First-principles data

zirconium monogermanide (space group Cmcm) was studied in HSE06, where its density of states within about 0.2 eV of the Fermi level equals 0.283 states/eV per atom and its mean Fermi velocity equals 4.463 10⁵ m/s.
CoFePt (space group P-6m2) was studied in PBEsol, where its density of states within about 0.2 eV of the Fermi level equals 0.658 states/eV per atom, its mean Fermi velocity equals 3.290 10⁵ m/s, its spin polarisation near the Fermi level equals -56.43 %, its shear modulus (Hill average) equals 103.8 GPa, its Young's modulus (Hill average) equals 271.2 GPa and its elastic constant C11 equals 404.6 GPa.
BaIn<sub>2</sub>Ir (space group R3m) was studied in r²SCAN, where its density of states within about 0.2 eV of the Fermi level equals 0.551 states/eV per atom and its mean Fermi velocity equals 4.254 10⁵ m/s.
Within HISS, a (010)-oriented surface of S<sub>2</sub>SbTe<sub>3</sub>Y<sub>6</sub> (space group C2/m) (6.2 Å film) is found to have a density of states within about 0.2 eV of the Fermi level of 0.514 states/eV per atom.
chrome carbide (space group Cmcm) was studied in LDA, where its density of states within about 0.2 eV of the Fermi level equals 0.724 states/eV per atom.
The (110) surface of Zr4NiZn3 (space group P4/mmm) (9.2 Å film) was studied in HISS, where its density of states within about 0.2 eV of the Fermi level equals 0.668 states/eV per atom.
A (100)-oriented surface of BaFMnP (space group P4/nmm) (5.9 Å film) was studied in HSE06, where its density of states within about 0.2 eV of the Fermi level equals 0.242 states/eV per atom, its spin polarisation near the Fermi level equals 60.10 % and its largest spin moment on one atom equals 3.779 μB.
Within vdW-DF3-opt2, a (0001)-oriented surface of Au<sub>2</sub>In<sub>2</sub>Sn (space group P-3m1) (12.8 Å film) (remark: doubtful) is found to have a density of states within about 0.2 eV of the Fermi level of 0.401 states/eV per atom.
A (11-20)-cut slab of CoFeMn<sub>2</sub> (about 7 Å thick, with Ni for the outermost Mn) was studied in PBEsol (remark: doubtful), where its density of states within about 0.2 eV of the Fermi level equals 1.311 states/eV per atom, its spin polarisation near the Fermi level equals -12.89 % and its largest spin moment on one atom equals 2.976 μB.
Within HSE06, a (001)-oriented surface of Al<sub>2</sub>GeLa<sub>8</sub> (space group C2/m) (13.4 Å film) is found to have a density of states within about 0.2 eV of the Fermi level of 0.730 states/eV per atom.
A (0001)-oriented surface of Al<sub>6</sub>Cu<sub>2</sub>Ru (space group P-3m1) (10.2 Å film) was studied in r2SCAN+SOC, where its density of states within about 0.2 eV of the Fermi level equals 0.430 states/eV per atom.
The (110) surface of Cs2TlMnCl6 (space group Fm-3m) (14.9 Å film) was studied in HSE06, where its density of states within about 0.2 eV of the Fermi level equals 0.096 states/eV per atom, its spin polarisation near the Fermi level equals 100 % and its largest spin moment on one atom equals 4.370 μB.